Comparing methods with experiment: density

NaCaB5O6(OH)6·5H2O (P-1): calculated: r²SCAN+rVV10 2.05 g/cm³ | lab: 2 g/cm³ (ulexite); 1.96 g/cm³ (ulexite, specific gravity)
Mn(HSO4)2 (P21/c): calculated: r²SCAN+U 2.63 g/cm³ | lab: 2.389 g/cm³ (298 K, pycnometry)
scheelite-type CaMoO4: calculated: GGA-PBEsol 4.329 g/cm³; r²SCAN 4.27 g/cm³; HSE 4.22 g/cm³; r²SCANh 4.29 g/cm³; r²SCAN+rVV10 4.34 g/cm³ | lab: 4.256 g/cm³ (scheelite, 298 K, X-ray diffraction); 4.3 g/cm³ (powellite); 4.255 g/cm³ (tetragonal, X-ray density)
KNaThF6 (P-3): calculated: r²SCAN+rVV10 5.15 g/cm³; r²SCAN 5.03 g/cm³; GGA-PBE 4.79 g/cm³ | lab: 4.985 g/cm³ (direct density measurement); 4.987 g/cm³ (X-ray density, X-ray diffraction)
alpha-MgSO4: calculated: HSE 2.74 g/cm³; GGA-PBE 2.901 g/cm³; HSEsol 3.06 g/cm³; GGA-PBEsol 3.016 g/cm³; r²SCAN 3.02 g/cm³ | lab: 2.93 g/cm³; 2.96 g/cm³ (orthorhombic)
antifluorite K2ReCl6: calculated: r²SCAN 3.3 g/cm³; r²SCAN+rVV10 3.45 g/cm³; HSE 3.16 g/cm³; GGA-PBEsol 3.394 g/cm³; GGA-PBE 3.11 g/cm³ | lab: 3.34 g/cm³; 3.32 g/cm³ (J1_1 type, X-ray density)
Pr2O3 (Ia-3): calculated: r²SCAN 6.13 g/cm³ | lab: 6.32 g/cm³ (cubic, theoretical density); 6.34 g/cm³ (bixbyite)
zinc-blende AlP (F-43m): calculated: GGA-PBE 2.306 g/cm³; GGA-PBEsol 2.351 g/cm³; r²SCAN 2.34 g/cm³; HSE 2.34 g/cm³; DFT-LDA 2.396 g/cm³ | lab: 2.4 g/cm³ (cubic, 300 K); 2.42 g/cm³ (zincblende, 298 K)
SnP2O3Cl8 (P-1): calculated: r²SCAN+rVV10 2.63 g/cm³ | lab: 2.52 g/cm³ (single crystal, X-ray density, X-ray diffraction)
Tm (P63/mmc): calculated: GGA-PBE 8.192 g/cm³ | lab: 9.32 g/cm³ (hcp, 298 K); 9.33 g/cm³ (hexagonal, 293 K); 9321 kg/m³, or 9.321 g/cm³ (293 K); 9.332 g/cm³ (hcp, 298 K)
Cs2MnF6 (Fm-3m): calculated: r²SCAN 4.04 g/cm³; GGA-PBE 3.75 g/cm³; r²SCAN+U 4.03 g/cm³; GGA-PBEsol 4.121 g/cm³; r²SCAN+rVV10 4.22 g/cm³ | lab: 4.068 g/cm³ (K2PtCl6 type, X-ray density)
hemimorphite (Zn4Si2O7(OH)2·H2O): calculated: r²SCAN+rVV10 3.52 g/cm³; r²SCAN 3.48 g/cm³; GGA-PBE 3.34 g/cm³ | lab: 3.45 g/cm³ (hemimorphite, specific gravity); 3.4 g/cm³ (hemimorphite); 3.482 g/cm³ (hemimorphite, 298 K, X-ray diffraction); 3.5 g/cm³ (hemimorphite)